Computed values

HSE run on Zn4STe3 [No. 160], V_S[0], 32-atom supercell, elemental reference states (remark: doubtful: it includes the strain energy of another functional's geometry) finished: E_f = 3.24 eV
r²SCAN run on MgVRu2 intermetallic [No. 123], (110) slab, d_slab = 8.4 Å finished: vacuum work function = 4.52 eV
HSE03 run on barium gold indium oxide Ba2AuInO4 [No. 123], V_Ba[0], supercell size: 32 atoms finished: theoretical largest gap near E_F = 2.453 eV, theoretical energy separation between the highest filled and lowest empty states = 0.000 eV, total magnetic moment per cell = 2 μ_B, largest atomic spin magnetic moment = 0.164 μ_B
PET-OMat-S (machine-learned potential) run on Ti4AgIn3 intermetallic [No. 139], In_Ti[0], 32-atom supercell, elemental reference states finished: E_f = 0.53 eV
r²SCAN run on Ta3Ru4Cu intermetallic [No. 47], V_Cu[0], supercell size: 32 atoms finished: D(E) averaged from about 0.4 eV below to about 0.4 eV above E_F = 0.377 states/eV per atom
r²SCAN run on BaAuAgGe2 [I-4m2], (100) surface, 9.1 Å film finished: surface energy γ = 0.78 J m⁻²
HISS run on K2Ni4Te3Se [No. 38] finished: cell volume per atom = 23.0 Å³ per atom
HSE12s run on Ag2GeS2Se [Cmc21], (110) surface, 18.0 Å film (remark: doubtful: it includes the strain energy of another functional's geometry) finished: surface energy γ = 0.26 J m⁻²
r²SCAN run on LiCd2InTe4 [I-42m], Sn substituting for In, 1 in 4 (remark: doubtful) finished: substitution energy E_sub = 1.23 eV
optPBE-vdW run on silver zinc gallium selenide AgZn2GaSe4 [No. 42] finished: electron effective mass = 0.06 m₀
HSE run on rubidium sodium manganese oxide Rb2NaMnO4 [No. 11], (010) slab, d_slab = 14.9 Å finished: IP = 5.23 eV
r²SCAN run on HfZr4Ag intermetallic [No. 123], (110) slab, d_slab = 8.8 Å finished: average distance from each atom to its closest neighbor = 2.981 angstrom, film thickness measured between the outermost atomic centers = 6.608 angstrom, shortest interatomic distance d_min = 2.938 angstrom
r²SCAN+SOC run on La2IrIn8 intermetallic [No. 123], In_La[0], 33-atom supercell, elemental reference states (remark: doubtful: it includes the strain energy of another functional's geometry) finished: E_f = 3.24 eV
r²SCAN run on Sc2Ag3 intermetallic [No. 139] finished: cell volume per atom = 19.2 Å³ per atom
GGA-PBEsol run on cesium rubidium palladium hydride CsRb3Pd2H8 [No. 81] finished: polycrystalline shear modulus in the Voigt-Reuss-Hill approximation = 6.09 GPa, modulus of elasticity (Hill average) = 16.00 GPa, largest normal-mode wavenumber at the simulation cell's Brillouin-zone center = 1857 cm^-1, E_mix (ref. Cs2PdH4 and Rb2PdH4, both P42/mnm) = 2.352 meV per atom, Voigt-Reuss-Hill Poisson ratio ν_VRH = 0.314, isotropic aggregate V_P = 2.554 km s⁻¹
MS2 run on mercury lead telluride HgPbTe2 [No. 123] finished: cell volume per atom = 30.3 Å³ per atom
N12 run on Ti5In2N3 [R-3m], Ga substituting for In, 1 in 8 finished: D(E) averaged from about 0.4 eV below to about 0.4 eV above E_F = 0.534 states/eV per atom
GGA-PBEsol run on tin silicide SnSi4 [No. 74], V_Si[0] (site 4 of 4), silicon-rich, 50 atoms/cell (remark: doubtful: it relaxed to a cell whose proportions differ from the given one's by over 8%) finished: E_f = 1.70 eV
r²SCAN run on 2H-cadmium iodide [No. 164], two-dimensional (2D) nanosheet, 2L finished: electron affinity = 3.77 eV
r²SCAN+rVV10 run on MnCoSe2 [P-4m2], sheet, 1 layer (remark: doubtful: it includes the strain energy of another functional's geometry) finished: ΔH_f = -0.24 eV atom⁻¹
r²SCAN run on indium gallium antimonide In6GaSb7 [No. 1], O_i[0], supercell size: 28 atoms finished: maximum host-atom displacement = 0.545 angstrom
GGA-PBEsol run on platinum dialuminide, slab model of the (311) surface, thickness ≈ 7 Å finished: theoretical bandgap = 0.00 eV
HSE run on Ti2PtCuAl2 intermetallic [No. 187] (remark: doubtful: it includes the strain energy of another functional's geometry) finished: ΔH_f = -0.65 eV atom⁻¹
WC run on Cd5HgSe3Te3 [P3m1], neutral Te vacancy (site 2 of 3), 36-atom cell finished: theoretical largest gap near E_F = 0.270 eV, theoretical energy separation between the highest filled and lowest empty states = 0.270 eV